Calculated properties

formula, space group, case, method, remark, formation energy [eV]
Fe₆BSi₂, P31m, "neutral B_{Si}, relative to the pure elements, supercell of 27 atoms", GGA-PBEsol, -, 0.85
RbKMg2Bi2, P4mm, "neutral K-on-Rb antisite, 24-atom cell, from the pure elements", r²SCAN, -, -0.02
AlGa₅P₅Sb, Pmm2, "neutral V_{Ga} (site 2 of 5), relative to the pure elements, supercell of 24 atoms", r²SCAN, -, 4.59
Co₃CsO₆, C2/m, "neutral V_{Co} (site 2 of 2), relative to the pure elements, supercell of 30 atoms", GGA-PBEsol, -, 4.56
CsSrSbBr6, P312, "neutral Sb-on-Br antisite, 27-atom cell, from the pure elements", vdW-DF-cx, doubtful: it includes the strain energy of another functional's geometry, 3.87
Al₃NiPt₂Hf₃, P31m, "neutral V_{Pt}, relative to the pure elements, supercell of 27 atoms", r²SCAN-L, doubtful: it includes the strain energy of another functional's geometry, 3.49
AlCa₃Na₃Sb₄, P6₃mc, "neutral V_{Na}, relative to the pure elements, supercell of 44 atoms", MACE-MPA-0 (machine-learned potential), -, 1.02
Cd₅MgTe₆, P4̄m2, "neutral Mg_{Cd} (site 1 of 3), relative to the pure elements, supercell of 24 atoms", r²SCAN, -, -0.98
Sn₁₂LaCa₃, P4/mmm, "neutral Nᵢ, relative to the pure elements, supercell of 32 atoms", LDA, doubtful: it includes the strain energy of another functional's geometry, 0.40
InGa7Sb8, Pmm2, "neutral Li interstitial, 32-atom cell, from the pure elements", SCAN+rVV10, doubtful: it includes the strain energy of another functional's geometry, -0.33
orthorhombic MnCu₂GeSe₄, -, "neutral Fᵢ, relative to the pure elements, supercell of 32 atoms", GGA-PBEsol, -, -2.31
Sn₂Ge₂SSe₇, P3m1, "neutral V_{Se} (site 6 of 7), relative to the pure elements, supercell of 36 atoms", LDA, doubtful: it includes the strain energy of another functional's geometry, 1.20
TiNb₂Ta₄C₇, Cm, "neutral V_{C} (site 7 of 7), relative to the pure elements, supercell of 42 atoms", r²SCAN-L, doubtful: it includes the strain energy of another functional's geometry, 0.68
MnCeSi, P4/nmm, "neutral V_{Mn}, relative to the pure elements, supercell of 24 atoms", GGA-PBEsol, -, 1.39
Zr3Co2Ga4, P-6, "neutral Co-on-Ga antisite (9-fold site), 27-atom cell, from the pure elements", MACE-MPA-0 (machine-learned potential), -, 0.43
Mo₃TaSi₂Ge₆, Pm, "neutral Ta_{Mo} (next to 5 Ge and 4 Si), relative to the pure elements, supercell of 24 atoms", SevenNet-0 (machine-learned potential), -, 0.23
InAg₅F₈, C2/m, "neutral V_{F} (site 1 of 3), relative to the pure elements, supercell of 28 atoms", r²SCAN+rVV10+SOC, doubtful: it includes the strain energy of another functional's geometry, 3.96
Pd₆CrV, P4/mmm, "neutral Cr_{Pd} (next to 4 Cr and 8 Pd), relative to the pure elements, supercell of 32 atoms", GGA-PBEsol, -, 1.25
Sn3Ge3Si10, Cm, "neutral Sn interstitial, 32-atom cell, from the pure elements", HSE, doubtful: it includes the strain energy of another functional's geometry, 3.46
Y₂FrF₇, Cmmm, "neutral V_{Y}, relative to the pure elements, supercell of 30 atoms", r²SCAN, -, 20.45
SnFe₃Hf₂, P6₃/mmc, "neutral V_{Fe}, relative to the pure elements, supercell of 36 atoms", GGA-PBEsol, -, 2.46
MnKSbCl₆, P312, "neutral Hᵢ, relative to the pure elements, supercell of 27 atoms", r²SCAN, -, 1.57
SnGe₇Te₈, Pm, "neutral V_{Te} (site 3 of 6), relative to the pure elements, supercell of 32 atoms", GGA-PBEsol, -, 1.95
AgCuTl2Cl6, I4/mmm, "neutral Cl vacancy (site 2 of 2), 30-atom cell, from the pure elements", BLYP, doubtful: it includes the strain energy of another functional's geometry, 0.29
Sn3Ge9Si2, P1, "neutral Ge vacancy (site 8 of 9), 28-atom cell, from the pure elements", r²SCAN, -, 1.92
Sn₃PdSr, I4mm, "neutral Sn_{Pd}, relative to the pure elements, supercell of 25 atoms", PET-OMAD-S (machine-learned potential), -, 2.25
InHgTlCl₆, P312, "neutral Clᵢ, relative to the pure elements, supercell of 27 atoms", r²SCAN, -, 0.75
AlNi₂Mg, Fm3̄m, "neutral Al_{Mg}, relative to the pure elements, supercell of 32 atoms", GGA-PBEsol, -, -1.21
Al₅ZnS₈, I4̄m2, "neutral V_{Al} (4-fold site), relative to the pure elements, supercell of 28 atoms", GGA-PBEsol, -, 0.59
Mo₂Zr₂C₃, R3m, "neutral V_{Zr} (6-fold site), relative to the pure elements, supercell of 28 atoms", r²SCAN, -, 4.56
AlGa₅As₂Sb₄, Cm, "neutral Hᵢ, relative to the pure elements, supercell of 36 atoms", LDA, doubtful: it includes the strain energy of another functional's geometry, 0.94
Pd₂Pt₂Ca₂P₃, I4̄m2, "neutral V_{P} (5-fold site), relative to the pure elements, supercell of 36 atoms", HSE, doubtful: it includes the strain energy of another functional's geometry, 2.77